Simulation summary

Calculations on Al2InGaPSb3 (Amm2, #38) with SCAN+rVV10 yield a mixing enthalpy with respect to Amm2 In3GaPSb3 and Amm2 Al3GaPSb3 of 16.33 meV/atom.